Simulation summary

gas-phase dissociative ionization e⁻ + PMe2Ph → PMePh + CH3⁺ + 2 e⁻
functional: r2SCAN-D4//ωB97X-D3(BJ)
remark: not checked against measurements
thermochemical threshold at 0 K: 12.79 eV